{"formula": "MgZr3N4", "sg": "I4/mmm", "case": "dilute Hg solute", "xc": "r2SCAN", "Hg solution enthalpy [eV]": 3.74, "enthalpy of solution of Hg at saturation [eV]": 3.74, "ΔV_rel(Hg) [Å^3]": 4.3}
{"formula": "HfTa5C6", "sg": "C2/m, monoclinic", "case": "dilute Hg impurity", "xc": "r2SCAN", "Hg solution enthalpy [eV]": 5.90, "enthalpy of solution of Hg at saturation [eV]": 5.90, "ΔV_rel(Hg) [Å^3]": 6.5}